Formula, Space group, Method, Remark, Formation energy [eV per atom]
TlPb2F5, #139, r2SCAN+rVV10, -, -2.4
Ti4Mn, #87, DFT-LDA, doubtful: it includes the strain energy of another functional's geometry, -0.1
La4Y4SnGe3O2, #38, WC, doubtful: it includes the strain energy of another functional's geometry, -1.5
ZrSnSe4, #10, revTPSS, doubtful: it includes the strain energy of another functional's geometry, -0.9
Ta2Mo5Co, Pmmm, PET-OMat-S (machine-learned potential), -, -0.1
VTi3Te8, #166, r2SCAN+rVV10, doubtful: it includes the strain energy of another functional's geometry, -0.7
Ti2Ru2Co2ZnAl, #115, MS0, doubtful: it includes the strain energy of another functional's geometry, -0.6
FeGa5, #140, r²SCAN, -, 0.0